DFT results

| compound | space group | case | method | result |
|---|---|---|---|---|
| silver indium fluoride Ag$_2$InF$_6$ | P4$_2$/mnm | - | HSE06 | average volume per atom 15.4 A^3/atom |
| Al$_2$SiTe | I$\bar{4}$2d | point defect Si$_{\mathrm{Te}}$ | r2SCAN, against HSE06's band edges | acceptor ionisation energy (E$_A$ − E$_V$) 0.03 eV; distance of the deepest charge transition level from the closer band edge 0.37 eV |
| moganite (silica) | C2/c | point defect Ga$_{\mathrm{Si}}$ | the study of a defect in HSE06 (with r2SCAN's lattice and size correction) | HSE06 donor charge transition level below the conduction band minimum 7.44 eV; defect acceptor ionization energy E$_A$ − E$_V$ calculated with HSE06 1.44 eV; depth of the deepest CTL from the closest band edge (HSE06 hybrid functional) 1.44 eV |
| NbWSi | Pnma | - | r2SCAN | shear modulus 111 GPa; elastic modulus 287 GPa |